Computed values

methylated silica glass (SiCOH) with three Si atoms for every two methyl groups (simulation cell Si27C18O45H54), reaction Si-CH3 + NH3 → Si-NH2 + CH4 of one molecule with one Si-CH3 bond, at one 1.83 Å bond picked as typical, with the attacked Si bonded to 3 O and 1 C, and the leaving C to 3 H and 1 Si at angles of 108°, 111° and 113° to the bond by PBE0-D3(BJ) on r²SCAN+rVV10 geometries (remark: not checked against measurements; the glass is a bond-switching model) => energy of the pre-reaction complex relative to the gas-phase molecule and the bare glass -0.24 eV
Si36N22C28H54 model of a-SiCN:H at 39 at% H, reaction Si-H + NH3 → Si-NH2 + H2 of one molecule with one Si-H bond, at one 1.49 Å bond picked as typical, with the attacked Si bonded to 2 H and 2 C, and the leaving H to 1 Si by r²SCAN+rVV10 (remark: not checked against measurements; the glass is a bond-switching model; includes a lasting rearrangement of the glass) => energy of the pre-reaction complex relative to the gas-phase molecule and the bare glass -0.23 eV